First-principles data

Q: What does DFT-r2SCAN give for monoclinic Ni3 Sb2 Se2 (No. 12)?
A: The bandwidth of hyperbolic dispersion is 0.00 eV and the mean imaginary part of the interband dielectric function from 800 to 2500 nm is 36.

Task: estimate the DFT-r2SCAN result for tetragonal Ag1 Al3 Ba2 Zn4 (No. 115).
Answer: bandwidth of hyperbolic dispersion 0.00 eV and mean imaginary part of the interband dielectric function from 800 to 2500 nm 35